Simulation summary

Q: What does PBEsol give for monoclinic Pb4S2SeTe in Cm, monoclinic (remark: doubtful)?
A: The orientationally averaged effective hole mass (harmonic average) is 0.117 m₀.

Q: What does LAK give for tetragonal CuNi2Hf3 in P4/mmm, tetragonal (remark: doubtful: it includes the strain energy of another functional's geometry)?
A: The ΔE_f is -0.22 eV per atom.

Task: estimate the PBEsol result for Zr4InSnN2 in P-6m2.
Answer: lowest optical-branch frequency at the BZ center (negative for an imaginary mode) 66.43 cm-1, 300 K lattice-scattering resistivity in the basal plane 19.22 μΩ·cm, 300 K lattice-scattering resistivity along c 63.17 μΩ·cm, electron-phonon coupling constant λ 0.407 and electronic MFP λ_e (T = 300 K) 6.971 nm

Q: What does B3LYP give for tetragonal TlKH2Br4 in I422, tetragonal?
A: The theoretical bandgap is 4.86 eV.

Q: What does rMGGAC give for monoclinic Ir2SbAsSe2 in P21, monoclinic (-0.75% uniaxial deformation along [001])?
A: The theoretical bandgap is 1.60 eV.

Task: estimate the PBEsol result for V2PdCu in P4/mmm.
Answer: lowest optical-branch frequency at the BZ center (negative for an imaginary mode) 115.8 cm-1, 300 K lattice-scattering resistivity in the basal plane 21.13 μΩ·cm, 300 K lattice-scattering resistivity along c 31.37 μΩ·cm, electron-phonon coupling constant λ 0.516 and electronic MFP λ_e (T = 300 K) 3.829 nm

Q: What does HSE06 give for cubic Li8PoTe3 in Pm-3m, cubic?
A: The theoretical bandgap is 2.87 eV.

Q: What does PBEsol give for TiVSn2O8 in Immm?
A: The volume per atom is 11.1 Å3/atom.

Q: What does PBEsol give for monoclinic Ag3Fr2I2Br3 in C2/m, monoclinic (remark: without LO-TO splitting)?
A: The highest phonon wavenumber at q = 0 (without LO–TO splitting) is 153 cm-1.

Q: What does r2SCAN+D3(BJ) give for rhombohedral AuBa2As in R3m, rhombohedral (remark: doubtful: it includes the strain energy of another functional's geometry)?
A: The ΔE_f is -1.03 eV per atom.

Task: estimate the r2SCAN+D4 result for rhombohedral MgAsO3 in R-3, rhombohedral.
Answer: theoretical E_g (direct) 2.719 eV

Q: What does r²SCAN give for orthorhombic NbHfSi in Ima2, orthorhombic?
A: The density ρ is 9.577 g/cm³, the average distance from each atom to its closest neighbor is 2.662 Å, the unit-cell edge length a is 5.156 Å, the unit-cell edge length b is 6.359 Å, the lattice constant c is 6.335 Å and the mean distance between the niobium site and the 15 closest atoms is 3.093 Å.

Q: What does AM05 give for hexagonal GaHf2P in P63/mmc, hexagonal?
A: The volume per atom is 18.5 Å3/atom.

Task: estimate the HSE06 result for tetragonal RuCaO4 in I41/a, tetragonal (remark: without LO-TO splitting).
Answer: highest phonon wavenumber at q = 0 (without LO–TO splitting) 874 cm-1

Q: What does r2SCAN0 give for rhombohedral GdKTe2 in R-3m, rhombohedral?
A: The maximum local spin moment is 6.855 Bohr magnetons.

Task: estimate the SevenNet-l3i5 (machine-learned potential) result for rhombohedral BiSr2SbO6 in R-3, rhombohedral.
Answer: ΔE_f -2.05 eV per atom